First-principles data

[PBEsol] InAu2SnBi (space group C2/m): frequency of the lowest Γ-point optical mode (negative values denote imaginary frequencies) = 14.36 cm-1